Simulation summary

- melt-quenched amorphous InGaZnO4 (quench rate 270 K/ps), O atom (bonded to 1 Ga and 2 Zn; 3.78 Å from the defect) at an O vacancy (charge +2; the missing O was bonded to 2 In and 1 Zn; nearest metals Zn at 2.0 Å, In at 2.5 Å, In at 2.6 Å, Zn at 2.8 Å and Zn at 3.0 Å): r2SCAN (remark: not checked against measurements; a learned potential made the glass; includes a lasting rearrangement of the glass; without the cell's charged background, about 0.2 eV higher per unit of positive charge; with the core hole its sign may differ) initial-state ΔBE(O 1s) vs. the O mean in the defect-free film -0.36 eV, defect-induced initial-state shift in the O 1s binding energy of the same atom -0.26 eV